{"compound": "a-In–Ga–Zn–O with cation ratio In:Ga:Zn = 4:2:3", "system": "O atom (bonded to 1 In and 2 Ga; 3.81 Å from the defect) at an O vacancy holding one H (charge -1; as H on metal; the missing O was bonded to 3 In; nearest metals In at 1.7 Å, In at 2.1 Å, In at 2.3 Å, Ga at 3.0 Å and Zn at 3.1 Å)", "method": "r²SCAN", "remark": "such values missed their lab check; a learned potential made the glass; it may ionize in a larger cell; metals trap two of the electrons, and in HSE06 such forms are almost never as stable as charge +1", "quadrupole coupling C_Q of ¹⁷O [MHz]": 5.09, "field-gradient asymmetry η": 0.37}